Calculated properties

Ca₄Al₆O₁₃ (I4̄3m), Ag_Ca defect, 1 in 8
functional: AM05
remark: doubtful: it includes the strain energy of another functional's geometry
substitution energy: 7.47 eV

Sr₃MnN₃ (P6₃/m), B_N defect, 1 in 12
functional: HSE06
net spin moment of the cell: 6 μB
largest spin moment on one atom: 1.880 μB

L12 TiPd₃
functional: LDA
density of states within about 0.4 eV of the Fermi level: 0.908 states/eV per atom

PbO (P4/nmm), Er substituting for Pb, 1 in 16
functional: rVV10
substitution energy: -3.20 eV

NaSbS2, (001) film, about 11 Å thick, with Ag for the outermost Na
functional: r2SCAN
ionization energy: 5.23 eV

Cr16CoNi (C2/m)
functional: r2SCAN
remark: doubtful
mean distance from Co to its 8 nearest neighbours: 2.454 Å
mean distance from Ni to its 8 nearest neighbours: 2.465 Å

Pb₄Zr₃TiO₁₂ (Cm)
functional: PBEsol
shear modulus (Hill average): 44.59 GPa
Young's modulus (Hill average): 119.5 GPa
Poisson's ratio (Hill average): 0.340

MnFe2Ni3 (P4/nmm), (100) surface, 5.2 Å film
functional: HSE06
theoretical band gap: 0.00 eV

Mn3Si4 (I4/mmm), Ge substituting for Si (next to 8 Mn and 6 Si), 1 in 20
functional: r2SCAN
remark: doubtful: the cells may be in different spin or electronic states, so their differences needn't come from the stated change
density of states within about 0.4 eV of the Fermi level: 0.341 states/eV per atom
spin polarisation near the Fermi level: -45.98 %
net spin moment of the cell: 4.042 μB
largest spin moment on one atom: 1.225 μB

CaWF6 (Fm-3m)
functional: r2SCAN
density of states within about 0.2 eV of the Fermi level: 1.882 states/eV per atom

Ru₃Ir₃Co (112̄0) surface (R3m), 4.0 Å film
functional: r2SCAN
remark: doubtful
surface energy: 2.92 J/m2

PdSe₂ (Pa3̄), Sn_Pd defect, 1 in 8
functional: PBEsol
substitution energy: 0.74 eV

HfAuN (I4/mmm), (100) surface, 7.7 Å film
functional: PBEsol
work function: 3.89 eV

ScAlO3, (010) film, about 8 Å thick (on the ordered crystal's own axes), with Ga for the outermost Sc
functional: HISS+SOC
ionization energy: 8.04 eV

A15 W3Si (Pm-3n)
functional: r2SCAN
density: 16.23 g/cm³
mean distance to the nearest neighbour: 2.529 Å
lattice constant a: 4.913 Å
mean distance from W to its 14 nearest neighbours: 2.855 Å
measured: density 16.2 g/cm³ (X-ray), a = 4.91 Å (A15)

GdPdSb, (101̄0)-oriented slab, about 8 Å thick
functional: HSE06
largest spin moment on one atom: 7.108 μB

Li₂TiF₆ (P3̄1m)
functional: HSE06
theoretical band gap: 6.91 eV

Pd₃S₂ (R32)
functional: HSE06
remark: doubtful: it includes the strain energy of another functional's geometry
formation energy: -0.30 eV/atom

MgYAu2 (P4/mmm)
functional: MS0
formation energy: -0.85 eV/atom

SrMgSi (Pnma), (100) surface, 3.9 Å film
functional: PBEsol
work function: 3.12 eV

CoAgAl2 (P-3m1), (10-10) surface, 9.8 Å film
functional: PBEsol
density of states within about 0.2 eV of the Fermi level: 0.483 states/eV per atom
spin polarisation near the Fermi level: -12.56 %
largest spin moment on one atom: 0.584 μB

Mg₆Sn₅Bi (001) surface (Immm), 7.2 Å film
functional: r2SCAN+D3(BJ)
remark: doubtful
density of states within about 0.2 eV of the Fermi level: 0.383 states/eV per atom

YbMgSn (P31m), neutral Yb_Mg defect, 27-atom cell, from the pure elements
functional: PET-OMat-S (machine-learned potential)
formation energy: -0.06 eV

Mo₅Se₈Te₂, nanosheet
functional: HSE06@PBE
ionization energy: 5.27 eV